BLYP predicts that a neutral Ca vacancy in CaSnAs2O8 (C2/m) (48-atom cell) has a calculated widest gap near the Fermi level of 2.425 eV and a calculated gap between filled and empty levels of 0.417 eV. vdW-DF-cx predicts that the point defect N_Se (site 2 of 2) in Cd3SSe2 (P31m, trigonal) (8.33% N doping) has a calculated widest gap near the Fermi level of 0.499 eV and a calculated gap between filled and empty levels of 0.000 eV.